Formula & Space group & Case & Method & Result \\
\hline
MgBeZn$_{2}$Te$_{4}$ & R3m, No. 160 & -2.4% biaxial strain in (10$\bar{1}$0), no Poisson relaxation & r2SCAN+D4 & energy relative to the unstrained cell 12.57 meV/atom; mean in-plane stress, positive in tension -3.158 GPa \\
BaAu$_{2}$Si$_{2}$ & I4/mmm, No. 139 & - & optPBE-vdW & bulk modulus 74 GPa \\
RbCeS2 & R-3m & - & PBEsol+U & net magnetic moment 0.25 μB per atom \\
ZnAg & I41/amd & - & r²SCAN & density of states within about 0.2 eV of the Fermi level 0.170 states/eV per atom; mean Fermi velocity 13.48 10⁵ m/s; Drude plasma energy (mean over directions) 8.182 eV; Drude plasma energy (in the basal plane) 9.097 eV; Drude plasma energy (along c) 5.942 eV; resistivity times mean free path, ρλ (mean over directions) 10.89 10⁻¹⁶ Ω m² \\